Calculated properties

1. monoclinic Ba$_4$PtAg$_2$ (space group C2/m): DFT-PBEsol minimum optical phonon frequency ω$_{min}$ at the Γ point (imaginary modes negative) 45.01 cm⁻¹
2. trigonal MgPd$_3$Cu$_2$ (space group P$\bar{3}$m1): PET-MAD-S 1.6 (machine-learned potential) minimum optical phonon frequency ω$_{min}$ at the Γ point (imaginary modes negative) 93.33 cm⁻¹
3. tetragonal PtAg$_3$ (space group I4/mmm): DFT-PBEsol minimum optical phonon frequency ω$_{min}$ at the Γ point (imaginary modes negative) 116.4 cm⁻¹
4. trigonal ZrNiAuAl (space group P$\bar{3}$m1): EAM (force field) minimum optical phonon frequency ω$_{min}$ at the Γ point (imaginary modes negative) 65.35 cm⁻¹
5. orthorhombic V$_3$W$_3$Mo$_2$ (space group Immm): PET-OMat-S (machine-learned potential) minimum optical phonon frequency ω$_{min}$ at the Γ point (imaginary modes negative) 95.63 cm⁻¹
6. tetragonal SrTaIr (space group P4/nmm): DFT-PBEsol minimum optical phonon frequency ω$_{min}$ at the Γ point (imaginary modes negative) 78.58 cm⁻¹
7. LaPtPdIn (space group P63mc): PET-OMAD-S (machine-learned potential) minimum optical phonon frequency ω$_{min}$ at the Γ point (imaginary modes negative) 46.04 cm⁻¹
8. orthorhombic ScZr$_4$In (space group Cmmm): DFT-PBEsol minimum optical phonon frequency ω$_{min}$ at the Γ point (imaginary modes negative) 96.65 cm⁻¹
9. tetragonal Ti$_2$Ni$_2$Al (space group P4/mbm): SevenNet-l3i5 (machine-learned potential) minimum optical phonon frequency ω$_{min}$ at the Γ point (imaginary modes negative) 104.6 cm⁻¹
10. LaAuS2 (space group C2/m): MACE-MPA-0 (machine-learned potential) minimum optical phonon frequency ω$_{min}$ at the Γ point (imaginary modes negative) 52.08 cm⁻¹
11. tetragonal LaNi$_4$In$_6$ (space group I$\bar{4}$2m): PET-OMat-S (machine-learned potential) minimum optical phonon frequency ω$_{min}$ at the Γ point (imaginary modes negative) 48.70 cm⁻¹
12. HgZn2S3 (space group P3m1): PET-OMat-S+D3(BJ) (machine-learned potential) minimum optical phonon frequency ω$_{min}$ at the Γ point (imaginary modes negative) 33.78 cm⁻¹